DFT results

Within r2SCAN, vacancy-mediated Ru diffusion in NiAl [Pm-3m, cubic] (substituting for Ni, as a complex with a vacant Ni site) (remark: not checked against measurements) is found to have a solute-vacancy binding energy (positive if they attract) of 0.05 eV.
Within HSE06 ΔSCF on r2SCAN+rVV10 geometries, a surface In atom (bonded to 4 O, and to F of the adsorbate; 1.0 Å below the adsorbate-free surface's top heavy atom) beside intact adsorbed XeF2 on clean surface of InGaZnO4 in the amorphous phase (0.86 nm⁻² coverage) (remark: its lab check passed, but had no case like this; one small patch, and a learned potential made the glass; its calibration, in a metal, may not carry over; at best metastable, as a reacted form is lower) is found to have a core-level In 3d5/2 binding energy (from the vacuum level of the adsorbate-free surface, calibrated to one measured line) of 450.20 eV.
Within LAK ΔSCF on r2SCAN geometries, an O atom (of a hydroxyl; neighbours Zn at 2.01 Å (which has 5 O), In at 2.25 Å (4 O); H at 0.981 Å; 0.98 Å from the defect) at interstitial H (charge -1; as a hydroxyl; nearest metals Zn at 2.4 Å, Zn at 2.4 Å, Zn at 2.6 Å, In at 2.9 Å and In at 3.0 Å) in amorphous In-Ga-Zn oxide (In:Ga:Zn = 2:1:2) (remark: a learned potential made the glass; it may ionize in a larger cell; metals trap two of the electrons, and in HSE06 such forms are almost never as stable as charge +1; includes a lasting rearrangement of the glass; without the cell's charged background, about 0.2 eV higher per unit of positive charge) is found to have a core-level O 1s binding-energy shift (relative to its element's mean in the defect-free film) of 0.09 eV.
Within r2SCAN+rVV10, Ta(NMe2)5 adsorbed on bare α-quartz SiO2(0001), closed by siloxane bridges (adsorbed without dissociation, 0.70/nm²) is found to have a net Bader charge on the adsorbate of 0.02 e and a vacuum level shift on adsorption of -0.13 eV.
An O atom (bonded to 1 Ga and 2 Zn; 2.49 Å from the defect) at interstitial H (charge +1; as a hydroxyl; nearest metals Zn at 2.4 Å, In at 2.7 Å, Ga at 2.8 Å, In at 2.8 Å and Zn at 3.0 Å) in amorphous phase of In-Ga-Zn-O with 5:1:3 cation stoichiometry was studied in HSE06 on r2SCAN geometries (remark: such values missed their lab check; a learned potential made the glass), where its quadrupole coupling C_Q of ¹⁷O equals 4.69 MHz.
the reaction Ru(dmbd)* + O* → Ru* + CH3C(CH2)C(CH2)(CH3)O* on Ru(10-11) (dmbd: 2,3-dimethylbutadiene) was studied in rev-vdW-DF2 (remark: this method puts whole depositions too far uphill), where its reaction energy (each species adsorbed separately) equals 0.94 eV.
a free-standing (112) film of 16 cation layers cut from tetragonal (P42/nmc) HfO2 (indexed on a 3.6 × 3.6 × 5.2 Å cell, bare, held to its symmetry) was studied in r2SCAN+rVV10 (remark: not checked against measurements; keeps its phase only while its symmetry is held), where its spacing between cation layers 7 and 8 (counted from the surface, mean of both faces) equals 1.802 Å and its spacing between cation layers 8 and 9 (counted from the surface, mean of both faces) equals 1.802 Å.
Within ωB97M-V/SMD//B3LYP-D4 with no outer waters, aqueous [Al(C2H3O2)(H2O)5]²⁺ (octahedral, singlet, ligand bound by 1 carboxyl O; ligand, in any protonation state: acetate) is found to have a Wiberg bond order from Al to the ligand's carboxyl O of 0.46, a lowest Wiberg bond order from Al to water of 0.35 and a highest Wiberg bond order from Al to water of 0.39.
substitutional Ba on the Mo site in freestanding 2H-MoS2 monolayer was studied in HSE06 (remark: the same atoms are lower as another defect; such sites, shapes and spins missed their lab check), where its net spin moment (charge +1) equals 1 μB, its distance from the Ba atom to its nearest neighbour, S (charge +1) equals 2.72 Å, its Bader charge of the Ba atom (charge +1) equals 1.33 e, its distance from the Ba atom to its nearest neighbour, S (charge 0) equals 2.72 Å, its Bader charge of the Ba atom (charge 0) equals 1.29 e and its distance from the Ba atom to its nearest neighbour, S (charge -1) equals 2.73 Å.
Within HSE06, CsCl-type ScIr (structure optimized with r2SCAN) is found to have a ballistic conductance per area (across the (001) plane) of 0.170 ×10¹⁵ S/m², a ballistic conductance per area (across the (110) plane) of 0.181 ×10¹⁵ S/m² and a ballistic conductance per area (across the (111) plane) of 0.178 ×10¹⁵ S/m².
An As atom occupying a N lattice site in beta-Si3N4 (charge +1, spin 1/2, on the N site with 3 Si at a mean 1.73 Å, about C3h symmetry, nucleus: N with 3 Si at 1.77 Å, 2.79 Å from the atom with the most spin, mean of 2 alike) was studied in HSE06 (remark: this charge is never the stable one), where its isotropic ¹⁴N hyperfine coupling a equals 19.3 MHz, its axial ¹⁴N hyperfine coupling b (A∥ = a + 2b) equals 6.06 MHz, its quadrupole coupling eQVzz/h of ¹⁴N equals -1.83 MHz, its field-gradient asymmetry η equals 0.00, its net spin on the atom (in its Voronoi cell) equals 0.118 electrons and its net s spin on the atom (in its PAW sphere) equals 0.008 electrons.
Within r2SCAN with HSE06 band edges, interstitial P in Pb2ZrTiO6 [R3m] (in the growth that favours it most, with chemical potentials relative to the elements of -3.52 eV for P) (remark: a lower state may be missing; the guest may have taken a host atom's site; not checked against measurements) is found to have a formation energy with Fermi level at valence band top (charge -3) of 15.86 eV.
HCHO on the Sc/Si-terminated ScSi(010) surface (c < a < b setting) was studied in detailed balance with unit sticking on r2SCAN+rVV10//rev-vdW-DF2 (remark: the same calculation in rev-vdW-DF2 missed its lab check on binding energies), where its log10 of the desorption rate constant in s⁻¹ (200 °C) equals -7.3, its log10 of the desorption rate constant in s⁻¹ (300 °C) equals -3.1 and its log10 of the desorption rate constant in s⁻¹ (400 °C) equals -0.2.
the reaction CH3CC* → CH2CC* + H* on Co(0001) was studied in harmonic transition-state theory on rev-vdW-DF2 (remark: this method missed its lab check on barriers), where its log10 of the forward rate constant in s⁻¹ (200 °C) equals 6.5, its log10 of the forward rate constant in s⁻¹ (300 °C) equals 7.6, its log10 of the forward rate constant in s⁻¹ (400 °C) equals 8.3 and its log10 of the backward rate constant in s⁻¹ (300 °C, per site at unit coverages) equals 8.9.
gaseous MoH(OSiH3)(MeCp)(CO)(NO) was studied in ωB97X-D3(BJ), where its dipole moment equals 4.45 D.
perovskite BaTiO3 with 7 Ca for Ba in 8 formula units (one quasi-random cell, stress-free, space group Pm, pseudocubic axes a ≤ b ≤ c) was studied in PBEsol on r2SCAN+rVV10 geometries (remark: not checked against measurements), where its mean Born effective charge of Ti along a equals 6.67 e, its mean Born effective charge of Ti along b equals 6.05 e, its mean Born effective charge of Ti along c equals 6.16 e, its mean Born effective charge of O along a equals -3.07 e, its mean Born effective charge of O along b equals -2.87 e and its mean Born effective charge of O along c equals -2.92 e.